Computed values

compound; space group; case; theory; remark; result
Si₃C₂Ge; Cm; (001) biaxial strain, ε = +0.75%; GGA-PBEsol; -; "density of states within about 0.4 eV of the Fermi level 0.138 states/eV per atom; energy relative to the unstrained cell 1.044 meV/atom; mean in-plane stress, positive in tension 1.915 GPa"
Au₃Cd₂AsO₆; C2/m; -; vdW-DF3-opt2; -; density of states within about 0.4 eV of the Fermi level 0.182 states/eV per atom
Ta₃HfO₈; Pmmm; -; HSE06 hybrid DFT; doubtful: the cells may differ in a second way, such as a distortion that only some of them made, so their differences needn't come from the stated change; density of states within about 0.4 eV of the Fermi level 0.623 states/eV per atom
MnAu₈Cu₂; C2/m; (100) biaxial strain, ε = -0.75%; HSE06 hybrid DFT; -; "density of states within about 0.4 eV of the Fermi level 0.235 states/eV per atom; spin polarisation near the Fermi level -2.94 %; largest spin moment on one atom 4.496 μB"
PbSn₄HgSe₆; P2/m; (010) biaxial strain, ε = +2%; HSE06 hybrid DFT; -; density of states within about 0.4 eV of the Fermi level 0.121 states/eV per atom
TiMo₂TaS₈; P6̄m2; uniaxially strained by +1.6% along [11̄00]; r2SCAN+D3(BJ); -; "density of states within about 0.4 eV of the Fermi level 0.294 states/eV per atom; energy relative to the unstrained cell 2.506 meV/atom; uniaxial stress, positive in tension 2.909 GPa"
Ba₂Ir₂Al₇Cd; P2/m; -; r2SCAN meta-GGA; -; density of states within about 0.4 eV of the Fermi level 0.402 states/eV per atom
AuZn5; P21/m; -; DFT-LDA; -; density of states within about 0.4 eV of the Fermi level 0.258 states/eV per atom
WVSTe3; P3m1; no spin; r2SCAN+rVV10; -; "density of states within about 0.4 eV of the Fermi level 0.469 states/eV per atom; energy relative to the ferromagnetic start 165.9 meV per V atom"
SnCd₅Se₅Te; P2/m; at 3 GPa; GGA-PBEsol; -; density of states within about 0.4 eV of the Fermi level 0.155 states/eV per atom
Ti2Ir; Fd-3m; +2.4% biaxial strain in the (111) plane; GGA-PBEsol; -; "density of states within about 0.4 eV of the Fermi level 1.251 states/eV per atom; energy relative to the unstrained cell 11.03 meV/atom; mean in-plane stress, positive in tension 4.871 GPa"
1T-tantalum disulphide; P3̄m1; -; MN15-L; -; density of states within about 0.4 eV of the Fermi level 0.450 states/eV per atom